First-principles data

[HSE06 at r2SCAN's lattice] zinc-blende ZnTe, substitutional phosphorus on the tellurium site paired with a tellurium vacancy, charge state +1, Cs symmetry: ⟨d(P–Zn)⟩ (defect P, 4 neighbors, 64-site cell, 1 k-point) = 2.319 Å